Calculated properties

Ti2AlN in P63/mmc, chromium diffusing by the vacancy mechanism, replacing aluminum, with an aluminum-site vacancy as its partner / optB86b-vdW on r²SCAN geometries (remark: the same calculation in r2SCAN missed its lab check) / activation energy of diffusion at a fixed vacancy concentration 0.84 eV
ZnInGaO4 in R3m, interstitial Co / DFT-HSE06 (remark: a lower state may be missing; this method missed its lab check on levels) / emission width at 300 K (hole capture at charge +1) 0.64 eV
HfSiO4 in I41/amd, palladium interstitial, growth conditions chosen to minimise the dopant's formation energy, Pd chemical potential 0 eV referenced to the element / r²SCAN with HSE06 band edges (remark: a lower state may be missing; an unsure finite-size correction; not checked against measurements) / formation energy with Fermi level at valence band top (charge +4) -2.11 eV / formation energy with Fermi level at valence band top (charge +3) -1.52 eV
InP in F-43m, P vacancy at the In core of the Lomer dislocation, Burgers vector 1/2⟨110⟩, line along ⟨110⟩, glide plane (001), core structure: 5/7 ring, one defect per 16.7 Å of line / HSE06 on r²SCAN geometries (remark: not checked against measurements; the crystal between the cell's cores is strongly sheared) / most stable charge state (at the core, Fermi level at mid-gap) 1 e / most stable charge state (in the bulk, Fermi level at mid-gap) 1 e / transition level above the bulk valence band (+3/+1, in the bulk) 0.28 eV / transition level above the bulk valence band (+1/-1, in the bulk) 1.07 eV
amorphous La2Si2O7 network, reaction La-O + H2S → La-SH + H-O of one molecule with one La-O bond, for one 2.41 Å bond chosen for a low-energy transition state, attacked La bonded to 7 O, leaving O bonded to 1 Si and 2 La at 97° and 121° to that bond / rev-vdW-DF2 on r²SCAN+rVV10 geometries (remark: barely checked against measurements; a learned potential made the glass; other bonds change too; probably about 0.2 eV too low, to judge by coupled cluster on molecules; the search is unsure in glasses with a metal; includes the molecule's move from another atom, where it may react more easily; the attacked bond doesn't fully break) / activation barrier (from the molecule's lowest state beside the bond) 0.13 eV
CuAu-I ordered InGaAs2 in P-4m2, C on As's site next to Sn on In's site, In and Ga in alternate (001) planes (the real alloy is mostly random), charge 0, Cs symmetry, local vibrational mode: the highest of 3 / PBEsol at r²SCAN's lattice / harmonic wavenumber (64-site cell, one k-point) 526 cm-1
SiH2(NHtBu)2 adsorbed on bare β-Si3N4(0001), molecularly adsorbed at 0.67 per nm² / r²SCAN+rVV10 (remark: not checked against measurements; partly dissociated, with a bond stretched by over 18%; the surface is metastable, as it has a lower form; at best metastable, as a reacted form is lower in r2SCAN+rVV10) / adsorption energy (negative if bound) -5.66 eV
C in Fd-3m, Be on C's site next to a vacancy of C, in its lowest form at each charge / DFT-r2SCAN / relaxation volume (charge -2, Fermi level at the valence band top) 1.8 Å³ / relaxation volume (charge -2, Fermi level at the conduction band bottom) 0.1 Å³ / slope of the formation energy with tensile biaxial strain in the (001) plane (charge -2, Fermi level at the valence band top) -90 meV/% / slope of the formation energy with tensile strain under uniaxial stress along [110] (charge -2, Fermi level at the valence band top, minimum over orientations) -137 meV/% / slope of the formation energy with tensile strain under uniaxial stress along [110] (charge -2, Fermi level at the valence band top, maximum over orientations) 48 meV/%
reaction SiH3CH3* → CH3* + SiH3* on the Co/Si termination of CoSi(100) precovered by Cl at 8.5 per nm², periodic surface cell of 1.17 square nanometres / r²SCAN+rVV10//rev-vdW-DF2 (remark: the same calculation in rev-vdW-DF2 missed its lab check on clean surfaces' barriers; the surface itself rearranges; the saddle has no imaginary mode on a rigid slab; the layer rearranges into a higher form than its reference, and a lower one may exist; the slab's lower magnetic state isn't used) / activation barrier from the adsorbed reactant 2.65 eV / reverse activation barrier from the separately adsorbed products 1.44 eV
GaAs(110) (clean surface), etch step *AsH2 + *AsH → *As + AsH3(g) (AsH3 forming from AsH2 and a neighbouring AsH; once the site has reacted with 3 HBr), lateral cell size: 1.35 nm² / RPBE//r²SCAN+rVV10 (remark: not checked against measurements; a better way to the gas may need less; the product's form varies between like surfaces) / desorption energy of the gaseous product 0.27 eV
w-AlN, hydrogen interstitial next to zinc on the aluminum site, charge -1, spin 1/2, about Cs symmetry, nucleus: N with 4 Al at 1.87 to 1.92 Å and 1 H at 2.14 Å, 2.14 Å from the atom with the most spin / r²SCAN on HSE06 geometries (remark: this charge is never the stable one; in a test radical the isotropic part was over 25% off the all-electron value) / isotropic ¹⁴N hyperfine coupling a 13.2 MHz / axial ¹⁴N hyperfine coupling b (A∥ = a + 2b) 3.13 MHz
pre-reaction complex of the gas-phase ligand exchange AlF3 + BBr3 → AlBrF2 + BBr2F, multiplicity = 1 / PBE0-D3(BJ)//ωB97X-D3(BJ) (remark: not checked against measurements) / enthalpy at 298 K relative to the separated reactants -44.6 kJ/mol
alpha-quartz SiO2 in P3221, zirconium on the silicon site next to sulfur on the oxygen site, charge -1, spin 1/2, about C1 symmetry, nucleus: Si with 4 O at 1.60 to 1.62 Å, 5.05 Å from the atom with the most spin / DD-PBE0 on HSE06 geometries (remark: the isotropic part lacks core polarization) / isotropic ²⁹Si hyperfine coupling a -8.02 MHz / axial ²⁹Si hyperfine coupling b (A∥ = a + 2b) -0.46 MHz
ZnSe (F-43m) with Br on 6.25% of the Se sites (1.4×10²¹ cm⁻³), periodic array of neutral dopants, at the undoped r2SCAN lattice, no spin-orbit coupling / LAK on r²SCAN geometries (remark: not checked against measurements) / Fermi level above the conduction band edge (undoped host with as many electrons in rigid bands) 1.238 eV / density of states at the Fermi level (undoped host with as many electrons in rigid bands) 6.2e+21 per eV per cm³
monoclinic ZrO2 in P21/c, platinum on the zirconium site, charge -1, spin 1/2, about C1 symmetry, nucleus: O with 3 Zr at 2.08 to 2.19 Å and 1 Pt at 2.29 Å, 2.29 Å from the atom with the most spin / DD-PBE0 on HSE06 geometries (remark: this charge is never the stable one) / isotropic ¹⁷O hyperfine coupling a -94.4 MHz / axial ¹⁷O hyperfine coupling b (A∥ = a + 2b) -16.3 MHz / quadrupole coupling eQVzz/h of ¹⁷O -2.45 MHz / net spin on the atom (in its Voronoi cell) 0.113 electrons
amorphous In-Ga-Zn-O (In:Ga:Zn = 2:1:3), Zn atom (bonded to 4 O at 1.92 to 2.06 Å), sample 4, generated by quenching, no defect introduced / DFT-r2SCAN (remark: such values missed their lab check; a learned potential made the glass) / quadrupole coupling C_Q of ⁶⁷Zn 13.0 MHz / field-gradient asymmetry η 0.14